Within MVS, a (112̄0) thin film of PdCo₂La₆ (about 14 Å thick ({10-10} on the underlying hexagonal axes), with Y for the outermost La) is found to have a DOS near E_F (about ±0.2 eV) of 1.096 states/eV per atom.

Within DFT (r2SCAN), Nb₈B₃C [C2/m, no. 12] is found to have a ρ_calc of 7.418 g cm⁻³, an average nearest-neighbor distance of 2.212 Å, a lattice parameter a of 10.12 Å, a unit-cell edge length b of 6.326 Å, a c of 7.472 Å and a β (conventional cell) of 132.5 °.